Simulation summary

r²SCAN on HSE06 geometries predicts that the lithium–titanium complex (Li<sub>Ga</sub>–Ti<sub>Ga</sub>) in beta-gallium(III) oxide (charge 0, spin 1/2, on the Ga site with 4 O at a mean 1.84 Å and the Ga site with 6 O at a mean 2.00 Å, about C1 symmetry, nucleus: Ga with 4 O at 1.82 to 1.86 Å, 3.3 Å from the atom with the most spin) (remark: the isotropic part lacks core polarization; in a test radical the isotropic part was over 25% off the all-electron value) has an isotropic ⁶⁹Ga hyperfine coupling a of -22.2 MHz and an axial ⁶⁹Ga hyperfine coupling b (A∥ = a + 2b) of 0.61 MHz.
PBEsol on HSE06 geometries gives Fe on Ga's site next to interstitial N in wurtzite GaN (P63mc) (charge +2, spin 2, about C1 symmetry, nucleus: Ga with 4 N at 1.93 to 1.96 Å, 3.18 Å from the atom with the most spin) (remark: may be spin-contaminated; the isotropic part lacks core polarization) an isotropic ⁶⁹Ga hyperfine coupling a of 10.6 MHz and an axial ⁶⁹Ga hyperfine coupling b (A∥ = a + 2b) of 1.41 MHz.
PBEsol on HSE06 geometries gives the boron–vacancy complex (B<sub>Ga</sub>–V<sub>As</sub>) in zinc-blende gallium(III) arsenide (charge 0, spin 1/2, about Cs symmetry, nucleus: Ga with 4 As at 2.45 to 2.49 Å, 3.92 Å from the atom with the most spin, mean of 2 alike) (remark: this charge is never the stable one; the isotropic part lacks core polarization) an isotropic ⁶⁹Ga hyperfine coupling a of 58.8 MHz and an axial ⁶⁹Ga hyperfine coupling b (A∥ = a + 2b) of 1.07 MHz.